DFT results

Crystal & Case & Functional & Remark & Result \\
\hline
bare a-InGaZnO4 & surface O atom (bonded to H and 2 Ga; donating an H bond to O; 0.3 Å below the adsorbate-free surface's top heavy atom) beside reacted H2O2 (split into HO2 (on Zn) and H (on O)), 0.86 nm⁻² coverage & r²SCAN ΔSCF on r²SCAN+rVV10 geometries & its lab check passed, but had no case like this; one small patch, and a learned potential made the glass; other products may be lower & O 1s core-electron binding energy (CEBE) from the adsorbate-free substrate's vacuum level on a scale anchored to one measured line 538.44 eV; ΔBE(O 1s) vs. the substrate peak 2.40 eV; ΔBE_initial(O 1s) vs. substrate peak 1.52 eV; screening component of the substrate-referenced oxygen 1s binding-energy shift 0.88 eV \\
hydroxylated (-111) surface of monoclinic HfO2 with 2.3 terminal and 2.3 bridging OH groups per nm² & surface O atom (bonded to 2 H and 2 Hf; donating an H bond to O; 0.5 Å below the adsorbate-free surface's top heavy atom) beside reacted SOCl2 (split into ClOS (on Hf and O) and Cl (on Hf)), 0.76 nm⁻² coverage & PBEsol ΔSCF on r²SCAN+rVV10 geometries & its lab check passed, but had no case like this; other products may be lower & O 1s core-electron binding energy (CEBE) from the adsorbate-free substrate's vacuum level on a scale anchored to one measured line 539.39 eV; ΔBE(O 1s) vs. the substrate peak 4.05 eV \\
surface-hydroxylated (0001) α-Al2O3 (areal density of bridging OH = 15.3 nm⁻²) & O atom (in a molecule with no bond to the surface; bonded to H and C; accepting 2 H bonds from O, donating an H bond to O) of intact adsorbed MeOH, 0.73 nm⁻² coverage & HSE06 ΔSCF on r²SCAN+rVV10 geometries & - & O 1s core-electron binding energy (CEBE) from the adsorbate-free substrate's vacuum level on a scale anchored to one measured line 536.84 eV; ΔBE(O 1s) vs. the substrate peak 2.68 eV \\
Ir(111) surface with a 1/4 ML (2×2) oxygen overlayer in fcc hollow sites & surface O atom (bonded to H and Ir, and to Si of the adsorbate; 1.0 Å above the adsorbate-free surface's top heavy atom) beside reacted SiHMe3 (split into C3H9Si (on O) and H (on O)), 0.98 nm⁻² coverage & PBEsol ΔSCF on r²SCAN+rVV10 geometries & its lab check passed, but had no case like this; other products may be lower & E_B(O 1s) (E_F = 0, calibrated to one experimental line) 532.07 eV \\
α-cristobalite SiO2 (101) with silanol number α_OH = 4.9 nm⁻² (single silanols) & surface O atom (bonded to H and Si, and to Ru of the adsorbate; level with the adsorbate-free surface's top heavy atom) beside the adsorbed product of the step O-Ru(C5H5)(CO)2* + H2O → O-Ru(OH)(CO)2* + CpH (earlier: RuCpEt(CO)2 binds at O-H and loses Et as C2H6), 0.61 nm⁻² coverage & HSE06 ΔSCF on r²SCAN+rVV10 geometries & its lab check passed, but had no case like this; the product may have lower forms & O 1s core-electron binding energy (CEBE) from the adsorbate-free substrate's vacuum level on a scale anchored to one measured line 539.54 eV; ΔBE(O 1s) vs. the substrate peak 1.59 eV \\
clean In2O3(111) (bixbyite, space group Ia-3) & surface O atom (bonded to H and 3 In; 0.1 Å above the adsorbate-free surface's top heavy atom) beside reacted acetylacetone (enol) (split into C5H7O2 (on In) and H (on O)), 0.56 nm⁻² coverage & r²SCAN ΔSCF on r²SCAN+rVV10 geometries & other products may be lower & O 1s core-electron binding energy (CEBE) from the adsorbate-free substrate's vacuum level on a scale anchored to one measured line 536.99 eV; ΔBE(O 1s) vs. the substrate peak 2.05 eV; ΔBE_initial(O 1s) vs. substrate peak 0.84 eV; screening component of the substrate-referenced oxygen 1s binding-energy shift 1.21 eV \\
gaseous dimethyl ether (Me2O) & O atom (bonded to 2 C), isolated-molecule calculation & PBEsol ΔSCF on r²SCAN+rVV10 geometries & - & O 1s ionization potential (IP, relative to vacuum, aligned to one experimental line) 538.78 eV; XPS chemical shift of O 1s vs. O bonded to 2 H in H2O(g) -1.12 eV \\
TiN(111) slab capped by a complete O plane in place of the next N plane, with one O–H bond per three capping O atoms & surface O atom (bonded to 3 Ti; accepting an H bond from N; 0.1 Å below the adsorbate-free surface's top heavy atom) beside reacted SiMe2(NMe2)2 (turned into C6H19N2Si (with H from the slab, with no bond to the surface)), 1.08 nm⁻² coverage & PBEsol ΔSCF on r²SCAN+rVV10 geometries & its lab check passed, but had no case like this; an idealized termination; other products may be lower; the hole is probably overscreened in this small cell & E_B(O 1s) (E_F = 0, calibrated to one experimental line) 530.52 eV \\
clean Si(100)-p(2×2) surface with asymmetric dimers & O atom (in Cl2MoO; bonded to Mo, and to Si of the surface) of reacted MoOCl4 (split into Cl2MoO (on Si) and 2 × Cl (on Si)), 0.85 nm⁻² coverage & PBEsol ΔSCF on r²SCAN+rVV10 geometries & its lab check passed, but had no case like this; other products may be lower; less sure, as electrons probably drifted into a level that the hole pulls down & O 1s core-electron binding energy (CEBE) from the adsorbate-free substrate's vacuum level on a scale anchored to one measured line 536.45 eV \\
orthorhombic-phase Hf0.5Zr0.5O2 with TiN(111) top and bottom electrodes and 5.6 O atoms added per nm² & O atom (bonded to 1 Hf at 2.04 Å and 3 Ti at 2.13 to 2.14 Å; 1.2 Å outside the electrode's outer plane that the polarization points towards) in a stack & r²SCAN ΔSCF & atoms' shifts narrowly missed their lab check; one small model of the interface; the oxide has a head-to-head domain wall; the oxide's binding energies are probably too high & E_B(O 1s) relative to E_F, calibrated to one measured peak 531.40 eV \\
monoclinic HfO2(010) between W(110) electrodes & O atom (bonded to 3 Hf at 2.04 to 2.12 Å; 4.3 Å into the monoclinic HfO2(010) from the electrode's outer plane) in a stack & PBEsol ΔSCF on r²SCAN geometries & atoms' shifts narrowly missed their lab check; one small model of the interface; the oxide's binding energies are probably too high & E_B(O 1s) relative to E_F, calibrated to one measured peak 530.79 eV \\
hydroxylated monoclinic ZrO2(-111), with 4.5 bridging OH per nm² & surface O atom (bonded to H and 2 Zr; donating an H bond to O; 0.3 Å below the adsorbate-free surface's top heavy atom) beside intact adsorbed HCOOH, coverage 0.75 per nm² & r²SCAN ΔSCF on r²SCAN+rVV10 geometries & its lab check passed, but had no case like this; at best metastable, as a reacted form is lower; a bond of the surface opens & O 1s core-electron binding energy (CEBE) from the adsorbate-free substrate's vacuum level on a scale anchored to one measured line 535.36 eV; ΔBE(O 1s) vs. the substrate peak 0.70 eV; ΔBE_initial(O 1s) vs. substrate peak -0.15 eV; screening component of the substrate-referenced oxygen 1s binding-energy shift 0.85 eV \\